First-principles data

When tetragonal silver manganese tin sulfide (Ag2MnSnS4) (space group #121) (+2% equibiaxial strain in (001)) is calculated with revPBE (remark: doubtful), the D(E) averaged from about 0.2 eV below to about 0.2 eV above EF is 0.065 states/eV per atom and the spin polarization ratio near the Fermi energy is 18.90 %. We ran GFN1-xTB (tight binding) on hexagonal TiSSe (space group #187) (in the MoSSe lattice) (remark: doubtful: it relaxed to a cell whose proportions differ from the given one's by over 8%) and found that its D(E) averaged from about 0.2 eV below to about 0.2 eV above EF is 0.402 states/eV per atom. When cubic manganese nickel nitride (Mn3NiN) (space group #221) (uniaxial strain ∥ [001]: +1.5%) is calculated with PBEsol (remark: doubtful), the D(E) averaged from about 0.2 eV below to about 0.2 eV above EF is 0.995 states/eV per atom. When LuAuSn (space group F-43m) (at 3 GPa) is calculated with PBEsol, the D(E) averaged from about 0.2 eV below to about 0.2 eV above EF is 0.064 states/eV per atom. We ran r2SCAN on orthorhombic titanium niobium silicide (TiNbSi4) (space group #22) (uniaxial strain ∥ [100]: +1.6%, transverse dimensions constant) and found that its D(E) averaged from about 0.2 eV below to about 0.2 eV above EF is 0.236 states/eV per atom. We ran PBE on hexagonal Sc-Tl-Bi compound Sc2TlBi3 (space group #187) and found that its D(E) averaged from about 0.2 eV below to about 0.2 eV above EF is 0.678 states/eV per atom. We ran PBEsol on face-centered cubic Ru and found that its D(E) averaged from about 0.2 eV below to about 0.2 eV above EF is 1.049 states/eV per atom, its mean Fermi speed is 6.948 10⁵ m/s, its VRH shear modulus G is 208.1 GPa, its VRH-averaged elastic modulus E is 518.2 GPa, its elastic stiffness constant C11 is 523.6 GPa and its elastic stiffness constant C44 is 273.4 GPa. When Ru (P63/mmc) is measured, the Young's modulus is 411.88 GPa. When Ru (hcp, P63/mmc) is measured, the shear modulus is 173 GPa. When hexagonal Ni-In compound NiIn3 (space group #194) is calculated with PBEsol, the D(E) averaged from about 0.2 eV below to about 0.2 eV above EF is 0.523 states/eV per atom and the relative energy vs. the Immm polymorph is 167.6 meV atom⁻¹. When CuCo2Ni (space group Pmm2) is calculated with r2SCAN, the D(E) averaged from about 0.2 eV below to about 0.2 eV above EF is 0.885 states/eV per atom, the mean Fermi speed is 2.998 10⁵ m/s, the spin polarization ratio near the Fermi energy is -65.69 % and the largest local magnetic moment (spin contribution) is 1.957 μB. When monoclinic ordered PtGe0.25Si0.75 (space group #6) (uniaxial strain ∥ [010]: -0.5%) is calculated with WC, the D(E) averaged from about 0.2 eV below to about 0.2 eV above EF is 0.231 states/eV per atom. We ran PBEsol on monoclinic Ni-Sn compound Ni3Sn4 (space group #12) (+1.6% equibiaxial strain in (010)) and found that its D(E) averaged from about 0.2 eV below to about 0.2 eV above EF is 0.398 states/eV per atom, its E_strain is 4.555 meV atom⁻¹ and its mean in-plane normal stress in the tension-positive convention is 2.598 GPa. When tetragonal Hf-Pt-Cu compound Hf2PtCu (space group #123) is calculated with r2SCAN+SOC (remark: doubtful), the D(E) averaged from about 0.2 eV below to about 0.2 eV above EF is 0.744 states/eV per atom. When cubic NbC (-0.8% equibiaxial strain in (001)) is calculated with LDA, the D(E) averaged from about 0.2 eV below to about 0.2 eV above EF is 0.352 states/eV per atom, the mean Fermi speed is 8.318 10⁵ m/s, the E_strain is 3.780 meV atom⁻¹ and the mean in-plane normal stress in the tension-positive convention is -6.918 GPa. When trigonal GaTaCGe (space group #156) (+2% equibiaxial strain in (0001)) is calculated with PBEsol, the D(E) averaged from about 0.2 eV below to about 0.2 eV above EF is 0.458 states/eV per atom. We ran r2SCAN+D3(BJ) on Sn5Ge3 (space group Cm) (Cm order with 38% unlike pairs) and found that its D(E) averaged from about 0.2 eV below to about 0.2 eV above EF is 0.091 states/eV per atom. We ran LDA on tetragonal scandium aluminum antimonide (ScAlSb2) (space group #123) and found that its D(E) averaged from about 0.2 eV below to about 0.2 eV above EF is 0.395 states/eV per atom and its mean Fermi speed is 5.668 10⁵ m/s. When WMo (space group Cmmm) is calculated with LDA, the D(E) averaged from about 0.2 eV below to about 0.2 eV above EF is 0.547 states/eV per atom and the mean Fermi speed is 7.903 10⁵ m/s. We ran LDA on hexagonal InB3N4 (space group #187) and found that its D(E) averaged from about 0.2 eV below to about 0.2 eV above EF is 0.075 states/eV per atom. We ran PBEsol on rhombohedral manganese iridium mercury germanide (Mn2Ir4HgGe) (space group #166) and found that its D(E) averaged from about 0.2 eV below to about 0.2 eV above EF is 0.599 states/eV per atom, its spin polarization ratio near the Fermi energy is 87.02 % and its largest local magnetic moment (spin contribution) is 3.430 μB. When fcc La (space group Fm-3m) is calculated with PBE, the D(E) averaged from about 0.2 eV below to about 0.2 eV above EF is 1.788 states/eV per atom, the mean Fermi speed is 4.131 10⁵ m/s, the VRH shear modulus G is 13.27 GPa, the VRH-averaged elastic modulus E is 34.19 GPa, the elastic stiffness constant C11 is 37.35 GPa and the elastic stiffness constant C12 is 21.64 GPa. Experimentally, it has a C11 of 34.5 GPa (fcc, single crystal, 298 K, metastable fcc phase) and a C12 of 20.4 GPa (fcc, single crystal, 298 K, metastable fcc phase). Experimentally, La (A3 (hexagonal), P63/mmc) has a Young's modulus of 38.44 GPa. Experimentally, La (dhcp, P63/mmc) has a shear modulus of 14.9 GPa. We ran revPBE on rhombohedral hafnium tantalum carbide (HfTaC2) (space group #166) and found that its D(E) averaged from about 0.2 eV below to about 0.2 eV above EF is 0.282 states/eV per atom and its mean Fermi speed is 7.392 10⁵ m/s. When PtPdTe2S2 (space group Pm) (+1.6% biaxial strain in the (001) plane) is calculated with optB88-vdW, the D(E) averaged from about 0.2 eV below to about 0.2 eV above EF is 0.353 states/eV per atom, the E_strain is 2.842 meV atom⁻¹ and the mean in-plane normal stress in the tension-positive convention is 1.469 GPa. When tetragonal CaTiB4C4 (space group #83) (-3% equibiaxial strain in (001)) is calculated with vdW-DF, the D(E) averaged from about 0.2 eV below to about 0.2 eV above EF is 0.141 states/eV per atom. When La2AuZn (space group P4/mmm) (+1.6% biaxial strain in the (001) plane) is calculated with PBE, the D(E) averaged from about 0.2 eV below to about 0.2 eV above EF is 0.965 states/eV per atom and the mean in-plane normal stress in the tension-positive convention is 1.239 GPa. When cubic La-Pb compound LaPb3 (space group #221) is calculated with r2SCAN, the D(E) averaged from about 0.2 eV below to about 0.2 eV above EF is 0.637 states/eV per atom, the VRH shear modulus G is 20.97 GPa, the VRH-averaged elastic modulus E is 55.46 GPa, the elastic stiffness constant C11 is 70.54 GPa, the elastic stiffness constant C12 is 42.72 GPa and the elastic stiffness constant C44 is 27.62 GPa. We ran PBEsol on cubic cesium molybdenum hydride (CsMoH3) (space group #221) (remark: doubtful) and found that its D(E) averaged from about 0.2 eV below to about 0.2 eV above EF is 0.380 states/eV per atom and its spin polarization ratio near the Fermi energy is -26.78 %. When orthorhombic Ti2TaNi2PdGe3 (space group #38) (+1.5% equibiaxial strain in (001)) is calculated with PBEsol (remark: doubtful: the average over energy may be far from the value at the Fermi level itself, and can even change the other way), the D(E) averaged from about 0.2 eV below to about 0.2 eV above EF is 0.541 states/eV per atom. When cubic Nb-Co compound NbCo (space group #221) is calculated with LDA, the D(E) averaged from about 0.2 eV below to about 0.2 eV above EF is 1.686 states/eV per atom, the mean Fermi speed is 3.509 10⁵ m/s and the largest local magnetic moment (spin contribution) is 0.000 μB. When trigonal niobium platinum selenide (NbPt2Se6) (space group #164) (+3.6% shear, axes [1-100] and [0001]) is calculated with rev-vdW-DF2, the D(E) averaged from about 0.2 eV below to about 0.2 eV above EF is 0.374 states/eV per atom, the E_strain is 1.807 meV atom⁻¹ and the shearing stress (τ) is 0.710 GPa. We ran rev-vdW-DF2 on a sheet of GeSc2Se2Te2 (-1% biaxial strain in its plane) and found that its D(E) averaged from about 0.2 eV below to about 0.2 eV above EF is 0.287 states/eV per atom, its E_strain is 1.445 meV atom⁻¹ and its average in-plane stress σ2D (+ tensile, − compressive) is -1.244 N/m. We ran LDA on trigonal K2Pb2CS (space group #156) and found that its D(E) averaged from about 0.2 eV below to about 0.2 eV above EF is 0.787 states/eV per atom. We ran r2SCAN+rVV10 on rhombohedral Zr-Mo-Ga-Sn compound Zr3Mo3GaSn (space group #146) (pressure: 3 GPa) and found that its D(E) averaged from about 0.2 eV below to about 0.2 eV above EF is 1.016 states/eV per atom.